compound  symmetry  case  experimental value  theory  remark  conduction band minimum below the vacuum level [eV]
WO8P2 (201)  #12  top layer O, then 2 O, P (out of OP), a half layer of W, O (out of OP), 2 O and O, from the bulk band edges  -  HSE06 hybrid DFT  -  5.0
In2CuPS2 (100)  #119  top layer In2CuPS2, then In2CuPS2, from the bulk band edges  -  HSE06 hybrid DFT  -  4.5
CdI2-type CoBr2 (10-10)  -  top layer Br, then Co, from the bulk band edges  -  HSE06 hybrid DFT  -  4.3
C4H7InO5 (010)  #63  top layer 2 H (out of C2H2), then 2 C (out of C2H2), 4 H, H, 2 C, 4 O, O, 2 H (out of C2H2), 2 In, 2 C (out of C2H2) and 4 H, from the bulk band edges  -  r2SCAN+rVV10  -  0.9
HfIn2CaO6 (10-14)  #146  top layer O, then 2 O, from the bulk band edges  -  HSE06 hybrid DFT  -  3.6
VY2O5 (001)  #15  top layer YO, then O, from the bulk band edges  -  HSE06 hybrid DFT  -  1.8
MnRbO2 (110)  #2  top layer Rb, then Rb, from the bulk band edges  -  HSE06 hybrid DFT  -  -0.7
SnBaO2 (001)  #14  top layer O, then Ba2Sn2O2, from the bulk band edges  -  HSE06 hybrid DFT  -  1.4
TiBaO3 (10-11)  #194  top layer O (out of BaO3), then Ba, from the bulk band edges  TiBaO3 (phase not stated): electron affinity = 3.82 eV (conduction band minimum relative to vacuum)  r2SCAN meta-GGA  -  2.8
Ge2O3(SO4)  Pmn21  (010) surface, ending in O (out of 3 O) over S, 2 O (out of 3 O) and O, from the bulk band edges  -  r2SCAN+rVV10  -  5.4
C2H6K3O8P (1-10)  #2  top layer H (out of HO), then a half layer of H2O2, O (out of HO), H (out of HO), K, a half layer of H2O2, KH, O (out of HO) and O, from the bulk band edges  -  HSE06 hybrid DFT  -  -0.3
CdPb2O2Cl2 (001)  #12  top layer Cl, then Pb, from the bulk band edges  -  r2SCAN+rVV10  -  3.2
ilmenite-type MnNiO3 (0001)  -  top layer Ni, then 3 O, from the bulk band edges  -  r2SCAN+U  -  3.5
ThSe2 (100)  #62  top layer Se, then Se, from the bulk band edges  -  r2SCAN+rVV10  -  5.3
CrVO4-type VPO4  Cmcm  (112) surface, ending in O over O, from the bulk band edges  -  r2SCAN+U  -  5.1
Pd2BaS4 (001)  #11  top layer a half layer of Ba2S2, then S, from the bulk band edges  -  HSE06 hybrid DFT  -  2.1
In2W3O12  Pbcn  (010) surface, ending in 4 O over W and 2 W, from the bulk band edges  -  r2SCAN meta-GGA  -  5.3
TaLi5O5 (010)  #12  top layer TaLi5O5, then TaLi5O5, from the bulk band edges  -  r2SCAN meta-GGA  -  1.5
Ru2YBa3O9 (0001)  #194  top layer a half layer of Y, then 3 O, from the bulk band edges  -  HSE06 hybrid DFT  -  1.1
AgNbO7Se2 (110)  #63  top layer O, then a half layer of Ag, Se and 3 O, from the bulk band edges  -  r2SCAN+rVV10  -  4.3
Na2PtC2  P-3m1  (10-10) surface, ending in Na over PtC2, from the bulk band edges  -  HSE06 hybrid DFT  -  2.5
Zn2MgS3 (010)  #36  top layer Zn2MgS3, then Zn2MgS3, from the bulk band edges  -  HSE06 hybrid DFT  -  3.1
Sc2SeS2 (103)  #71  top layer S, then Sc2Se, from the bulk band edges  -  r2SCAN meta-GGA  -  4.2
C16H14N2O4Pb (010)  #15  top layer 2 H, then 2 H and C2N2, from the bulk band edges  -  r2SCAN+rVV10  -  3.0
CaFe3O13P3 (001)  #11  top layer O, then 3 O, from the bulk band edges  -  r2SCAN+U  -  6.2
β-Li3TaO4  C2/c  (110) surface, ending in Li2O2 over Li, from the bulk band edges  -  r2SCAN meta-GGA  -  1.1
MgInBr3  Pnma  (101) surface, ending in Br over In, from the bulk band edges  -  r2SCAN+rVV10  -  4.1
ZnAs2  P21/c  (001) surface, ending in 2 As over ZnAs, from the bulk band edges  -  r2SCAN meta-GGA  -  4.6
ordered Sn0.25Ge0.75Te (010)  #31  top layer 2 Ge, then SnTe4, from the bulk band edges  -  r2SCAN+rVV10  -  3.7
Cu2ZnGeTeS3  Cm  (20-1) surface, ending in Cu2TeS over Ge, from the bulk band edges  -  r2SCAN meta-GGA  -  4.9
NbCu3Te3Se (11-20)  #160  top layer a half layer of Cu2Te2, then CuNbTeSe, from the bulk band edges  -  r2SCAN+rVV10  -  3.5
CrSmS3 (001)  #62  top layer S, then Sm, from the bulk band edges  -  HSE06 hybrid DFT  4f levels left out  4.3